First-principles data

Pd7Pt2Ga2 [#44]; r²SCAN; 4d-projected electron count per Pd site in the occupied bands: 9.3; DOS-weighted average of E − EF over occupied Pd 4d states: -2.68 eV; 5d-projected electron count per Pt site in the occupied bands: 9.0; DOS-weighted average of E − EF over occupied Pt 5d states: -2.79 eV; 4s-projected electron count per Ga site in the occupied bands: 1.1; DOS-weighted average of E − EF over occupied Ga 4s states: -7.15 eV
Sc2Pt2Bi [#127]; r²SCAN; 3d-projected electron count per Sc site in the occupied bands: 1.8; DOS-weighted average of E − EF over occupied Sc 3d states: -2.72 eV; 5d-projected electron count per Pt site in the occupied bands: 9.0; DOS-weighted average of E − EF over occupied Pt 5d states: -3.55 eV; 6s-projected electron count per Bi site in the occupied bands: 1.8; DOS-weighted average of E − EF over occupied Bi 6s states: -11.39 eV
RbCu2BrCl2 [P21/m]; r2SCAN+rVV10; 4p-projected electron count per Rb site in the occupied bands: 6.0; occupied Rb 4p band center relative to the valence band maximum: -10.58 eV; 3d-projected electron count per Cu site in the occupied bands: 9.8; occupied Cu 3d band center relative to the valence band maximum: -1.02 eV; 4p-projected electron count per Br site in the occupied bands: 5.5; occupied Br 4p band center relative to the valence band maximum: -4.04 eV
ZnIrCl6 [#5]; r2SCAN+rVV10; 3d-projected electron count per Zn site in the occupied bands: 10; DOS-weighted average of E − EF over occupied Zn 3d states: -5.80 eV; 5d-projected electron count per Ir site in the occupied bands: 7.1; DOS-weighted average of E − EF over occupied Ir 5d states: -3.02 eV; 3p-projected electron count per Cl site in the occupied bands: 5.4; DOS-weighted average of E − EF over occupied Cl 3p states: -2.85 eV
BiSb9 [#8]; r2SCAN+rVV10; 5p-projected electron count per Sb site in the occupied bands: 3.2; DOS-weighted average of E − EF over occupied Sb 5p states: -3.42 eV
C30H26CuN4O4 [#2]; r2SCAN+rVV10; 2p-projected electron count per N site in the occupied bands: 3.7; occupied N 2p band center relative to the valence band maximum: -5.83 eV; 1s-projected electron count per H site in the occupied bands: 0.7; occupied H 1s band center relative to the valence band maximum: -6.00 eV; 3d-projected electron count per Cu site in the occupied bands: 9.3; occupied Cu 3d band center relative to the valence band maximum: -2.14 eV
YCu2Sb2O4S2 [I4/mmm]; r2SCAN+rVV10; 4d-projected electron count per Y site in the occupied bands: 1.1; DOS-weighted average of E − EF over occupied Y 4d states: -5.08 eV; 3d-projected electron count per Cu site in the occupied bands: 9.6; DOS-weighted average of E − EF over occupied Cu 3d states: -2.49 eV; 5s-projected electron count per Sb site in the occupied bands: 1.6; DOS-weighted average of E − EF over occupied Sb 5s states: -7.60 eV
Y2Pd3AuSi4 [P-4m2]; r²SCAN; 4d-projected electron count per Y site in the occupied bands: 2.2; DOS-weighted average of E − EF over occupied Y 4d states: -2.63 eV; 4d-projected electron count per Pd site in the occupied bands: 9.2; DOS-weighted average of E − EF over occupied Pd 4d states: -4.38 eV; 5d-projected electron count per Au site in the occupied bands: 9.5; DOS-weighted average of E − EF over occupied Au 5d states: -5.76 eV
Y2Cu4ZnSi3 [#115]; r²SCAN; 3p-projected electron count per Si site in the occupied bands: 3.4; DOS-weighted average of E − EF over occupied Si 3p states: -3.28 eV
HfNiIrGa [I-4m2]; r²SCAN; 4s-projected electron count per Ga site in the occupied bands: 1.1; DOS-weighted average of E − EF over occupied Ga 4s states: -7.78 eV; 4p-projected electron count per Ga site in the occupied bands: 2.5; DOS-weighted average of E − EF over occupied Ga 4p states: -4.01 eV
Na3Ca3AlSb4 [P63mc]; r2SCAN+rVV10; 3p-projected electron count per Al site in the occupied bands: 2.2; 5s-projected electron count per Sb site in the occupied bands: 1.7; occupied Sb 5s band center relative to the valence band maximum: -8.85 eV; 5p-projected electron count per Sb site in the occupied bands: 4.6; occupied Sb 5p band center relative to the valence band maximum: -1.81 eV
Zr2CBi [#194]; r²SCAN; 4d-projected electron count per Zr site in the occupied bands: 3.0; 2p-projected electron count per C site in the occupied bands: 3.3; DOS-weighted average of E − EF over occupied C 2p states: -3.47 eV; 6s-projected electron count per Bi site in the occupied bands: 1.7; DOS-weighted average of E − EF over occupied Bi 6s states: -11.60 eV; 6p-projected electron count per Bi site in the occupied bands: 3.5